{"formula": "α-cristobalite SiO2(101) with 4.9 single silanols per nm²", "case": "etch step (*O)3Sn(OH) + HF(g) + H2O(g) → (*O)3SnF + H2O(g) + H2O(g) (HF replacing OH, with H2O as the proton's relay; Sn in place of the reacting Si atom), 1.63 nm² cell", "xc": "rev-vdW-DF2//r²SCAN+rVV10", "remark": "r2SCAN+rVV10 missed its lab check on barriers; a barrierless path may exist; a higher saddle may lie on the way; the saddle covers only a later part of the step; the saddle covers only part of the step", "reverse barrier from the adsorbed products [eV]": 0.13}